Calculated properties

Compound & Symmetry & System & Functional & Remark & Result & expt. \\
\hline
Au3F3O3Te & R3, rhombohedral & - & r2SCAN-L & - & volume per atom 16.3 Å3/atom & - \\
AsBr2Pb4Sb & I-4m2, tetragonal & +3% biaxial strain in the (001) plane & DFT-HSE06 & doubtful: the gap is so narrow that the bands may be crossed or inverted & calculated lowest direct bandgap 0.336 eV & - \\
Te2V & P-3m1, trigonal & - & DFT-r2SCAN & - & net magnetization 0.42 μ_B/atom & - \\
Hf4Se8Te2Zr & P3m1, trigonal & at 8 GPa & DFT-HSE06 & - & electronic DOS in a window of about ±0.4 eV centered on the Fermi energy 0.136 states/eV per atom & - \\
S3SiTl2 & C2/m, monoclinic & - & BLYP & - & calculated lowest direct bandgap 2.244 eV & S3SiTl2 (P-1): band gap = 2.6 eV \\
BaV5O8 & P4/m & - & DFT-HSE06 & doubtful: it includes the strain energy of another functional's geometry & E_f -2.47 eV per atom & - \\
CsK2Ag3C6 & C2/m & - & DFT-r2SCAN & - & calculated energy gap 2.71 eV & - \\
MoTa2W9 & P-3m1, trigonal & - & DFT-r2SCAN & - & calculated energy gap 0.00 eV & - \\
Hg4PbS3Se2 & Imm2, orthorhombic & - & PET-MAD-S 1.6 (machine-learned potential) & without LO-TO splitting & highest-frequency Γ mode without LO–TO splitting 238 cm^-1 & - \\
Mo8Pd & I4/mmm, tetragonal & - & DFT-r2SCAN & - & electronic DOS in a window of about ±0.2 eV centered on the Fermi energy 0.897 states/eV per atom; Voigt–Reuss–Hill shear modulus 81.39 GPa; Young's modulus (Voigt–Reuss–Hill average) 220.5 GPa; elastic stiffness constant C11 357.1 GPa; elastic stiffness constant C12 213.1 GPa; elastic stiffness constant C13 178.3 GPa & - \\
Ba2SnTe3 & C2/c, monoclinic & - & MACE-MPA-0 (machine-learned potential) & - & wavenumber of the lowest-lying optical phonon at the Brillouin zone centre (negative if imaginary) -39.26 cm^-1 & - \\
AsBa2Cs2Sb & P4mm, tetragonal & - & SevenNet-0 (machine-learned potential) & doubtful: it relaxed to a cell whose proportions differ from the given one's by over 8% & E_f -0.76 eV per atom & - \\